Calculated properties

ZrTiCu in P4/nmm / HSE06 hybrid DFT / calculated band gap E_g: 0.00 eV
rhombohedral In5Al3As4Sb4 in R3m / HSE06 hybrid DFT / calculated band gap E_g: 0.16 eV